Q: What does PBEsol on rescaled r2SCAN geometries (VASP) give for P-site Sb at the (111) ISF in cubic GaP (F-43m, no. 216) (defect charge 0, its bulk site taken as zero) (remark: not checked against measurements)?
A: The site energy at 0.4 Å from the fault center toward the anion face (hexagonal stacking) is -0.037 eV and the E_seg (hexagonal stacking, 2.8 Å from the fault midplane toward the cation face) is -0.028 eV.

Q: What does ωB97M-V/C-PCM//B3LYP-D4 give for the wet-etch step in which aqueous NH2OH, reacting through its O, breaks the Hf-O bond of Hf(OH)3-OHf(OH)3 (cluster model for HfO2) (+3 explicit H₂O, c(etchant) = 1 mol/L, metal first coordinates the entering group, alternative to the most favorable path found) (remark: this method missed its lab check; the metal has fewer neighbors than in many solids, so may react far more easily than its film; the metal may hold too few waters; ωB97M-V's barriers on metals are below measured ones; forms with a further bridge, which can be much lower, were left out)?
A: The Gibbs energy of activation at 25 °C taken as the largest increase from the reactants or any preceding minimum is 93.8 kJ/mol.

Task: estimate the r2SCAN-D4//ωB97X-D3(BJ) result for the unimolecular decomposition of NHCl2(g) to NCl2(g) and H(g) (remark: not checked against measurements).
Answer: D_0 3.06 eV

Q: What does transition-state theory on r2SCAN+rVV10 give for the etch step (*O)3SiF + FNO(g) → (*O)2SiF2 + *ONO (FNO breaking the Si-O back bond) on amorphous SiO2 with a surface OH density of 4.1 nm⁻² (cleavage of the 1.60 Å bond of the Si initially coordinated by F at 1.58 Å and O at 1.60, 1.61 and 1.63 Å, cell area 1.45 nm²) (remark: this method missed its lab check on barriers; a lower path may exist; one patch of a glass that a learned potential made; one site of one small amorphous model; the reference surface relaxed to a lower form; the surface is metastable, as it has a lower form)?
A: The log10 reaction rate (s⁻¹ per free site, from gas, 1 Torr, 25 °C) is 0.2, the log10 reaction rate (s⁻¹ per free site, from gas, 1 Torr, 250 °C) is 0.7, the log10 reaction rate (s⁻¹ per free site, from gas, 1 Torr, 600 °C) is 1.1, the log10(k/s⁻¹) for barrier crossing from the adsorbed state at 25 °C is 2.7, the log10(k/s⁻¹) for barrier crossing from the adsorbed state at 250 °C is 6.4 and the log10(k/s⁻¹) for barrier crossing from the adsorbed state at 600 °C is 8.3.